Simulation summary

BaCaRuAlO6 (F-43m) | MACE-MPA-0 (machine-learned potential) (remark: not the ground state) | E$_{form}$ -2.37 eV atom⁻¹
InBiS (C2/m), sheet, 3 layers | HSE06+D3 | E$_{vac}$ − E$_{CBM}$ 3.65 eV